DFT results

r²SCAN run on La2ZnGa3Al4 (P-4m2) finished: width of hyperbolic range = 0.00 eV, mean interband ε2 from 800 to 2500 nm = 41
r²SCAN run on CaMg2Zn2In2 (R-3m) finished: resistivity times mean free path along worst axis = 27.2 ×10⁻¹⁶ Ω m²
r²SCAN run on Zr2In3 (Fdd2) finished: permittivity at 633 nm (ε1) = 2.5, permittivity at 633 nm (ε2) = 20
r²SCAN run on LaPdPt2Al2 (P-3m1) finished: interband ε2 (0.5 eV) = 61, interband ε2 (0.75 eV) = 40, interband ε2 (1 eV) = 37, interband ε2 (1.25 eV) = 28, interband ε2 (1.5 eV) = 25, interband ε2 (2 eV) = 20
r²SCAN+rVV10 run on NbOBr2Cl (C2) finished: distance to the next valence band = 0.11 eV
r²SCAN shifted to the HSE06 gap run on LiAg2US4 (P2/m) finished: refractive index at long wavelengths = 2.96, electronic permittivity = 8.78, refractive index at 589 nm = 3.60, birefringence at long wavelengths = 0.438, birefringence at 589 nm = 0.800, onset of direct absorption at 1 per μm = 1.15 eV
r²SCAN run on LaMgRhSn2 (P4/nmm) finished: mean Bader charge (La) = 1.55 e, mean Bader charge (Mg) = 1.43 e, mean Bader charge (Rh) = -1.15 e, mean Bader charge (Sn) = -0.91 e
r²SCAN+rVV10 run on La4SnAs2S (P2/m) finished: unscreened plasma energy of free electrons = 1.77 eV, least unscreened plasma energy over polarisations = 1.41 eV, lowest plasmon = 12.20 eV, sunlight absorbed by an opaque piece = 64 %, daylight through a 10 nm film = 47 %, width of hyperbolic range = 0.00 eV
r²SCAN run on clinopyroxene magnesium metagermanate finished: electron effective mass = 0.39 m_e
r²SCAN+U run on Lu2MgCrO6 (P-1) finished: mean Bader basin volume (Lu) = 12.1 Å³, mean Bader basin volume (Mg) = 4.3 Å³, mean Bader basin volume (Cr) = 6.5 Å³, mean Bader basin volume (O) = 12.2 Å³
r²SCAN+rVV10 run on Hg3NbF6 (P-31m) finished: states at the Fermi level per eV per atom of its element (Hg 5d) = 0.011, states at the Fermi level per eV per atom of its element (Nb 4d) = 0.009, states at the Fermi level per eV per atom of its element (F 2p) = 0.002
r²SCAN run on Y5IrCu4 (P4/mmm), recoil-free γ-ray resonance absorption by iridium-193 finished: isomer shift against Ir metal (Ir) = 1.64 mm/s
r²SCAN+rVV10 run on Y4AgTeSe2 (P2/m) finished: resistivity times mean free path along worst axis = 28.5 ×10⁻¹⁶ Ω m²
r²SCAN run on Y2MnB10 (Pbam) (remark: metallic, and in good metals electrons carry most of the heat) finished: bulk over shear modulus = 1.67, longitudinal sound speed = 8.74 km/s, transverse sound speed = 5.04 km/s, mean sound speed = 5.60 km/s, Debye temperature = 773 K, minimum lattice thermal conductivity = 2.3 W/(m K)
r²SCAN run on HfFe6Al6 (Immm) finished: states at the Fermi level = 0.41 per eV per atom
r²SCAN run on TlBS3 (P21/c) finished: bulk over shear modulus = 1.95, longitudinal sound speed = 2.84 km/s, transverse sound speed = 1.57 km/s, mean sound speed = 1.74 km/s, Debye temperature = 185 K, minimum lattice thermal conductivity = 0.42 W/(m K)